{"compound": "RbNbOBr4", "space_group": "C2", "system": "Sr substituting for Rb, 1 in 4", "method": "r²SCAN+D3(BJ)", "net spin moment of the cell [μB]": 1, "largest spin moment on one atom [μB]": 0.230}
{"compound": "In2Ge2O7", "space_group": "Fd-3m", "system": "Rh substituting for In, 1 in 8", "method": "mBEEF", "net spin moment of the cell [μB]": 2, "largest spin moment on one atom [μB]": 1.469}
{"compound": "GaRbPH", "space_group": "No. 156", "system": "neutral vacant hydrogen site, 36-atom simulation cell", "method": "r2SCAN meta-GGA", "net spin moment of the cell [μB]": 1, "largest spin moment on one atom [μB]": 0.157}
{"compound": "Cd3ZnSSe3", "space_group": "P3m1", "system": "As substituting for Se (site 2 of 3), 1 in 12", "method": "AM05", "remark": "doubtful: the moment doesn't fit the electron count, so bands are partly filled on this k-mesh", "net spin moment of the cell [μB]": 0.556, "largest spin moment on one atom [μB]": 0.129}
{"compound": "In₃S₄", "space_group": "No. 227", "system": "nickel replacing indium (4-fold site), 16.7% Ni doping", "method": "HSE06 hybrid DFT", "net spin moment of the cell [μB]": 1.072, "largest spin moment on one atom [μB]": 0.968}
{"compound": "AlIrF₆", "space_group": "No. 148", "system": "manganese replacing iridium, substituted fraction x = 1/4", "method": "r2SCAN meta-GGA", "net spin moment of the cell [μB]": 4, "largest spin moment on one atom [μB]": 3.852}
{"compound": "K3Au3As2", "space_group": "R-3m", "system": "Pb substituting for Au, 1 in 12", "method": "WC", "remark": "doubtful", "net spin moment of the cell [μB]": 0.333, "largest spin moment on one atom [μB]": 0.132}
{"compound": "BaCoP2O7", "space_group": "P-1", "system": "N substituting for O (site 2 of 7), 7.14% N", "method": "N12", "remark": "doubtful: the moment doesn't fit the electron count, so bands are partly filled on this k-mesh", "net spin moment of the cell [μB]": 5.5, "largest spin moment on one atom [μB]": 2.588}
{"compound": "Mn₂SCl₂", "space_group": "No. 12", "system": "chromium replacing manganese, substituted fraction x = 1/12", "method": "PBEsol+SOC", "net spin moment of the cell [μB]": 1, "largest spin moment on one atom [μB]": 4.288, "largest orbital moment on one atom, in size [μB]": 0.022}
{"compound": "NbK₃O₈", "space_group": "No. 121", "system": "barium replacing potassium (8-fold site), substituted fraction x = 1/12", "method": "r2SCAN meta-GGA", "net spin moment of the cell [μB]": 1, "largest spin moment on one atom [μB]": 0.140}
{"compound": "rhombohedral lanthanum gallate", "system": "niobium replacing lanthanum, substituted fraction x = 1/6", "method": "r²SCAN+D3(BJ)-ATM", "net spin moment of the cell [μB]": 2, "largest spin moment on one atom [μB]": 1.196}
{"compound": "GaAl5As5Sb", "space_group": "P3m1", "system": "neutral As-on-Al antisite (site 1 of 5), 48-atom cell", "method": "vdW-DF-cx", "net spin moment of the cell [μB]": 0.000, "largest spin moment on one atom [μB]": 0.000}